Simulation summary

compound	space group	system	functional	calculated energy gap [eV]
CdSe2O5 (001) surface	C2/c	film thickness 13.1 Å	PBEsol	3.1